formula, case, functional, remark, result
"aqueous SiF3-OSiF3 + OH⁻ reaction (Si–O cleavage, SiO2 cluster model)", "with 3 extra explicit water molecules and 1 M etchant, via an associative route", r²SCAN-D4/SMD//B3LYP-D4, this method missed its lab check; the change with temperature is unreliable, "log10 of the Eyring rate per bond in s⁻¹ (80 °C, 1 mol/L of etchant) 6.6"
reaction of H3PO4 with GeH2(OH)–SeGeH3 (model compound for GeSe) that cleaves the Ge–Se linkage in aqueous solution, "reactants plus 3 explicit H2O, etchant conc. 1 M, direct non-adduct route", r²SCAN-D4/SMD//B3LYP-D4, "this method missed its lab check; the change with temperature is unreliable; rough, as its top isn't a saddle", "log10 of the Eyring rate per bond in s⁻¹ (80 °C, 1 mol/L of etchant) 0.3; log10 of the Eyring rate per bond in s⁻¹ (160 °C, 1 mol/L of etchant) 0.7"
the aqueous cleavage of the Si-N bond of Si(OH)3-NH2 (a cluster model of silicon nitride) by water (helped by H3PO4), "3 further explicit waters, etchant at 1 mol/L, associative path", DLPNO-CCSD(T)/CBS//B3LYP-D4 plus ωB97M-V/SMD solvation, this method missed its lab check; the change with temperature is unreliable; another of the molecules may react from a side branch more easily; ωB97M-V's Si-N barriers are far below those from measured etch rates, "log10 of the Eyring rate per bond in s⁻¹ (80 °C, 1 mol/L of etchant) 6.9"
"aqueous Si(CH3)(NH2)2-NHSiH3 + H2PO4⁻ reaction (Si–N cleavage, SiCN cluster model)", "with 3 extra explicit water molecules and 1 M etchant, via an associative route", PBE0-D3(BJ)/SMD//B3LYP-D4, "this method missed its lab check; the change with temperature is unreliable; probably overstates the barrier, as another protonated group would leave first; ωB97M-V's Si-N barriers are far below those from measured etch rates", "log10 of the Eyring rate per bond in s⁻¹ (80 °C, 1 mol/L of etchant) 7.1; log10 of the Eyring rate per bond in s⁻¹ (160 °C, 1 mol/L of etchant) 6.3"
the aqueous cleavage of the Sn-O bond of SnF3-OSi(OH)3 (a cluster model of a silicate of Sn) by F⁻, "3 further explicit waters, etchant at 1 mol/L, a path on which the metal first binds the new group", ωB97M-V/C-PCM//B3LYP-D4, "this method missed its lab check; the change with temperature is unreliable; rough, as its top isn't a saddle; the metal has fewer neighbors than in many solids, so may react far more easily than its film; the metal may hold too few waters; ωB97M-V's barriers on metals are below measured ones; forms with a further bridge, which can be much lower, were left out", "log10 of the Eyring rate per bond in s⁻¹ (80 °C, 1 mol/L of etchant) 2.1"
the aqueous cleavage of the Ge-Ge bond of Ge(SiH3)2(OH)-GeH3 (a cluster model of SiGe) by HF2⁻, "3 further explicit waters, etchant at 1 mol/L, direct path with no adduct", LC-ωPBE-D3(BJ)/SMD//B3LYP-D4, this method missed its lab check; ωB97M-V's barriers for Ge and SiGe are far above those from measured etch rates, "log10 of the Eyring rate per bond in s⁻¹ (25 °C, 1 mol/L of etchant) -13.0"
Ge-Ge bond oxidation of Ge(GeH3)(SiH3)(OH)-GeH3 (SiGe cluster model) by peracetic acid in aqueous solution, "single-step oxidation in 1 M etchant, 3 extra water molecules treated explicitly", ωB97M-V/C-PCM//B3LYP-D4, this method missed its lab check; ωB97M-V's barriers for Ge and SiGe are far above those from measured etch rates, "log10 of the Eyring rate per bond in s⁻¹ (25 °C, 1 mol/L of etchant) -9.4"
Ge-Ge bond oxidation by aqueous H2SO5 in wet etching of germanium (modeled as a GeH(OH)2-GeH3 cluster), "+3 explicit H2O, [preassociated etchant] = 1 M, stepwise oxidation", r²SCAN-D4/SMD//B3LYP-D4, "this method missed its lab check; the change with temperature is unreliable; B3LYP-D4 and ωB97M-V disagree, so the saddle may be misplaced; ωB97M-V's barriers for Ge and SiGe are far above those from measured etch rates", "log10 of the Eyring rate per bond in s⁻¹ (80 °C, 1 mol/L of preassociated etchant) 4.2; log10 of the Eyring rate per bond in s⁻¹ (130 °C, 1 mol/L of preassociated etchant) 4.0"
H3PO4-assisted hydrolysis of the Si–O bond in Si(OH)3-OAl(OH)2(H2O) (aluminum silicate cluster model) in aqueous solution, "with 3 extra explicit water molecules and 1 M etchant, via an associative route", LC-ωPBE-D3(BJ)/SMD//B3LYP-D4, "this method missed its lab check; the change with temperature is unreliable; the metal has fewer neighbors than in many solids, so may react far more easily than its film; the metal may hold too few waters; forms with a further bridge, which can be much lower, were left out", "log10 of the Eyring rate per bond in s⁻¹ (80 °C, 1 mol/L of etchant) 0.9; log10 of the Eyring rate per bond in s⁻¹ (160 °C, 1 mol/L of etchant) 2.9"
"Si(SiH3)3-H + HOCl reaction (aqueous Si-H oxidation, cluster model of Si)", "single-step oxidation in 1 M etchant, 3 extra water molecules treated explicitly", DLPNO-CCSD(T)/CBS//B3LYP-D4 plus ωB97M-V/SMD solvation, "this method missed its lab check; the change with temperature is unreliable; another saddle is lower in this method; only the oxidant's O transfer was searched, and its Cl transfer may be much faster", "log10 of the Eyring rate per bond in s⁻¹ (80 °C, 1 mol/L of etchant) -8.9"